First-principles data

* amorphous In-Ga-O with In:Ga = 3:1, Ga atom (bonded to 5 O at 1.91 to 2.14 Å), defect-free, melt-quenched sample 4: LAK on r2SCAN geometries (remark: such values missed their lab check; a learned potential made the glass) quadrupole interaction constant C_Q of the ⁷¹Ga nucleus 23.6 MHz
* amorphous Ga-Zn-O with Ga:Zn = 2:1, Ga atom (bonded to 4 O at 1.80 to 1.87 Å) (the lower in coupling of 2 such), defect-free, melt-quenched sample 1: HSE06 on r2SCAN geometries (remark: such values missed their lab check; a learned potential made the glass) quadrupole interaction constant C_Q of the ⁷¹Ga nucleus -13.8 MHz
* In-Ga-Zn oxide (amorphous, 3:1:2 metal atomic ratio), Ga atom (bonded to 4 O; 3.55 Å from the defect) at an O vacancy holding one H (charge -1; as H on metal; the missing O was bonded to 3 In; nearest metals In at 1.5 Å, In at 2.2 Å, Ga at 2.5 Å, In at 2.7 Å and In at 3.5 Å): r2SCAN (remark: such values missed their lab check; a learned potential made the glass; it may ionize in a larger cell; metals trap two of the electrons, and in HSE06 such forms are almost never as stable as charge +1; includes a lasting rearrangement of the glass) quadrupole interaction constant C_Q of the ⁷¹Ga nucleus -10.8 MHz, asymmetry parameter η of the electric field gradient tensor 0.80
* amorphous InGaZnO4 (cooled at 270 K/ps), Ga atom (bonded to 4 O; 3.80 Å from the defect) at an O vacancy holding two H (charge +2; as one H on metal and a hydroxyl; the missing O was bonded to 2 In, 1 Ga and 1 Zn; nearest metals Ga at 1.7 Å, Zn at 2.2 Å, In at 2.3 Å, In at 2.3 Å and In at 3.7 Å): LAK on r2SCAN geometries (remark: such values missed their lab check; a learned potential made the glass) quadrupole interaction constant C_Q of the ⁷¹Ga nucleus -12.7 MHz